Calculated properties

cubic silicon (space group No. 227) (in shear on (110) along [1-10], other stresses relaxed) was studied in r2SCAN meta-GGA, where its volume change (at 1.4% shear strain) equals 0.0 %, its volume change (at 3.5% shear strain) equals 0.0 %, its volume change (at 7% shear strain) equals -0.1 %, its volume change (at 10.5% shear strain) equals -0.3 %, its volume change (at 14% shear strain) equals -0.5 % and its volume change (at 17.5% shear strain) equals -0.9 %.
Within r2SCAN meta-GGA, cubic gallium arsenide (space group No. 216) (under a constant hydrostatic pressure of 8 GPa, in tension along [100], other stresses relaxed, stress and strain counted from the hydrostatic state) (remark: past the first instability in r2SCAN) is found to have a volume change (at 27.5% tensile strain) of 10.5 %, a volume change (at 28.7% tensile strain) of 10.7 %, a volume change (at 30% tensile strain) of 10.8 % and a volume change (at 32.5% tensile strain) of 9.8 %.
Within r2SCAN meta-GGA, tetragonal titanium aluminide (space group No. 123) (L10 structure, in tension along [001], other stresses relaxed) is found to have a volume change (at 15% tensile strain) of 6.4 % and a volume change (at 17.5% tensile strain) of 8.1 %.
Within r2SCAN meta-GGA, trigonal silica (space group No. 152) (α-quartz structure, in compression along [0001], other stresses relaxed) (remark: past the first instability in r2SCAN) is found to have a volume change (at 14% compressive strain) of -4.6 %, a volume change (at 16% compressive strain) of -4.4 %, a volume change (at 18% compressive strain) of -4.1 %, a volume change (at 19% compressive strain) of -3.8 %, a volume change (at 20% compressive strain) of -3.6 % and a volume change (at 22% compressive strain) of -3.5 %.
Within r2SCAN meta-GGA, cubic copper (space group No. 225) (in tension along [100], other stresses relaxed) (remark: past the first instability in r2SCAN) is found to have a volume change (at 25% tensile strain) of 11.5 %, a volume change (at 25.6% tensile strain) of 12.0 %, a volume change (at 26.2% tensile strain) of 12.4 %, a volume change (at 27.5% tensile strain) of 13.2 %, a volume change (at 30% tensile strain) of 15.1 % and a volume change (at 32.5% tensile strain) of 16.8 %.
Within r2SCAN meta-GGA, cubic germanium (space group No. 227) (in shear on (111) along [-1-12], other stresses relaxed) is found to have a volume change (at 1.4% shear strain) of 0.0 %, a volume change (at 3.5% shear strain) of 0.0 %, a volume change (at 7% shear strain) of 0.0 %, a volume change (at 10.5% shear strain) of 0.1 %, a volume change (at 14% shear strain) of 0.3 % and a volume change (at 17.5% shear strain) of 0.4 %.
Within r2SCAN meta-GGA, hexagonal ruthenium (space group No. 194) (in tension along [0001], other stresses relaxed) is found to have a volume change (at 1% tensile strain) of 0.5 %, a volume change (at 2.5% tensile strain) of 1.4 % and a volume change (at 5% tensile strain) of 2.9 %.
Within r2SCAN meta-GGA, cubic rhodium metal (space group No. 225) (in compression along [100], other stresses relaxed) (remark: past the first instability in r2SCAN) is found to have a volume change (at 12% compressive strain) of -2.2 %, a volume change (at 13% compressive strain) of -2.0 % and a volume change (at 14% compressive strain) of -1.6 %.
Within r2SCAN meta-GGA, monoclinic gallium(III) oxide (space group No. 12) (β-gallia-type structure, axes b < c < a, β = 104°, in tension along [010], other stresses relaxed) is found to have a volume change (at 1% tensile strain) of 0.5 %, a volume change (at 2.5% tensile strain) of 1.1 %, a volume change (at 5% tensile strain) of 2.2 % and a volume change (at 7.5% tensile strain) of 3.2 %.
An ordered alloy with In on 1 of 2 Ga sites in gallium nitride (space group No. 186) (wurtzite structure, neutral GaInN2 cell of symmetry P3m1, In fills whole (0001) planes, in tension along [0001], other stresses relaxed) was studied in r2SCAN meta-GGA, where its volume change (at 1% tensile strain) equals 0.5 %, its volume change (at 2.5% tensile strain) equals 1.3 %, its volume change (at 5% tensile strain) equals 2.7 %, its volume change (at 7.5% tensile strain) equals 4.3 %, its volume change (at 10% tensile strain) equals 6.1 % and its volume change (at 12.5% tensile strain) equals 8.2 %.
cubic cobalt disilicide (space group No. 225) (fluorite-type structure, under a constant hydrostatic pressure of 4 GPa, in tension along [111], other stresses relaxed, stress and strain counted from the hydrostatic state) was studied in r2SCAN meta-GGA (remark: the structure may change to another form before the highest stress), where its volume change (at 9.4% tensile strain) equals 3.1 %, its volume change (at 10% tensile strain) equals 3.3 %, its volume change (at 12.5% tensile strain) equals 4.4 %, its volume change (at 15% tensile strain) equals 5.8 %, its volume change (at 17.5% tensile strain) equals 7.2 % and its volume change (at 20% tensile strain) equals 8.6 %.
cubic niobium (space group No. 229) (in tension along [110], other stresses relaxed) was studied in r2SCAN meta-GGA (remark: the structure may change to another form before the highest stress), where its volume change (at 3.1% tensile strain) equals 0.2 %, its volume change (at 3.8% tensile strain) equals 0.3 %, its volume change (at 5% tensile strain) equals 0.6 %, its volume change (at 7.5% tensile strain) equals 1.4 %, its volume change (at 10% tensile strain) equals 2.4 % and its volume change (at 12.5% tensile strain) equals 3.6 %.
cubic magnesium oxide (space group No. 225) (in shear on (111) along [1-10], other stresses relaxed) was studied in r2SCAN meta-GGA (remark: past the first instability in r2SCAN), where its volume change (at 17.5% shear strain) equals 3.8 %, its volume change (at 21% shear strain) equals 5.3 %, its volume change (at 24.5% shear strain) equals 7.0 %, its volume change (at 26.2% shear strain) equals 7.9 %, its volume change (at 28% shear strain) equals 8.9 % and its volume change (at 31.5% shear strain) equals 10.9 %.
Within r2SCAN meta-GGA, hexagonal silicon nitride (space group No. 176) (β-Si3N4-type structure, in biaxial tension in (0001), equal strains in the plane, free along its normal) is found to have a volume change (at 12% biaxial strain) of 22.5 %, a volume change (at 12.8% biaxial strain) of 24.3 %, a volume change (at 14% biaxial strain) of 26.8 % and a volume change (at 16% biaxial strain) of 31.8 %.
Within r2SCAN meta-GGA, cubic aluminum (space group No. 225) (in compression along [110], other stresses relaxed) is found to have a volume change (at 0.8% compressive strain) of -0.3 %, a volume change (at 2% compressive strain) of -0.8 %, a volume change (at 4% compressive strain) of -1.6 %, a volume change (at 6% compressive strain) of -2.4 %, a volume change (at 8% compressive strain) of -3.3 % and a volume change (at 10% compressive strain) of -4.2 %.
Within r2SCAN meta-GGA, cubic cadmium telluride (space group No. 216) (in tension along [100], other stresses relaxed) (remark: past the first instability in r2SCAN) is found to have a volume change (at 32.5% tensile strain) of 9.5 %, a volume change (at 35% tensile strain) of 10.6 %, a volume change (at 37.5% tensile strain) of 11.8 %, a volume change (at 40% tensile strain) of 12.8 %, a volume change (at 42.5% tensile strain) of 13.0 % and a volume change (at 45% tensile strain) of 12.7 %.
Within r2SCAN meta-GGA, MoSi2 (space group I4/mmm) (C11b structure, in uniaxial strain normal to (100), lateral lattice held) (remark: past the first instability in r2SCAN) is found to have a volume change (at 18% tensile strain) of 18.0 %, a volume change (at 21% tensile strain) of 21.0 % and a volume change (at 24% tensile strain) of 24.0 %.
C (space group Fd-3m) (in shear on (110) along [1-10], other stresses relaxed) was studied in r2SCAN meta-GGA, where its volume change (at 1.4% shear strain) equals 0.0 %, its volume change (at 3.5% shear strain) equals 0.0 %, its volume change (at 7% shear strain) equals 0.0 %, its volume change (at 10.5% shear strain) equals 0.1 %, its volume change (at 14% shear strain) equals 0.2 % and its volume change (at 17.5% shear strain) equals 0.3 %.
cubic nickel monoaluminide (space group No. 221) (under a constant hydrostatic pressure of 8 GPa, in tension along [100], other stresses relaxed, stress and strain counted from the hydrostatic state) was studied in r2SCAN meta-GGA, where its volume change (at 15% tensile strain) equals 2.5 %, its volume change (at 17.5% tensile strain) equals 2.9 %, its volume change (at 20% tensile strain) equals 3.2 %, its volume change (at 22.5% tensile strain) equals 3.6 %, its volume change (at 25% tensile strain) equals 4.2 % and its volume change (at 27.5% tensile strain) equals 4.9 %.
SiC (space group P63mc) (4H polytype, in tension along [2-1-10], other stresses relaxed) was studied in r2SCAN meta-GGA, where its volume change (at 1% tensile strain) equals 0.7 %, its volume change (at 2.5% tensile strain) equals 1.8 %, its volume change (at 5% tensile strain) equals 3.5 %, its volume change (at 7.5% tensile strain) equals 5.3 %, its volume change (at 10% tensile strain) equals 6.9 % and its volume change (at 12.5% tensile strain) equals 8.5 %.
Within r2SCAN meta-GGA, cubic ruthenium aluminide (space group No. 221) (under a constant hydrostatic pressure of 8 GPa, in shear on (110) along [001], other stresses relaxed, stress and strain counted from the hydrostatic state) (remark: run without spin, though a magnetic state lies lower at the highest stress; past the first instability in r2SCAN) is found to have a volume change (at 21% shear strain) of 2.4 %, a volume change (at 24.5% shear strain) of 3.1 %, a volume change (at 28% shear strain) of 3.8 % and a volume change (at 31.5% shear strain) of 4.6 %.
W (space group Im-3m) (in compression along [111], other stresses relaxed) was studied in r2SCAN meta-GGA, where its volume change (at 12% compressive strain) equals -5.7 %, its volume change (at 14% compressive strain) equals -6.8 % and its volume change (at 16% compressive strain) equals -7.7 %.
hexagonal tantalum nitride (space group No. 187) (WC-type structure, in compression along [2-1-10], other stresses relaxed) was studied in r2SCAN meta-GGA, where its volume change (at 0.8% compressive strain) equals -0.5 %, its volume change (at 2% compressive strain) equals -1.2 %, its volume change (at 4% compressive strain) equals -2.4 %, its volume change (at 6% compressive strain) equals -3.8 %, its volume change (at 8% compressive strain) equals -5.0 % and its volume change (at 10% compressive strain) equals -6.3 %.
NiSi (space group Pnma) (MnP-type structure, axes b < a < c, in shear on (101) along [010], other stresses relaxed) was studied in r2SCAN meta-GGA (remark: past the peak, where the crystal may have given way), where its volume change (at 11.8% shear strain) equals 1.6 %.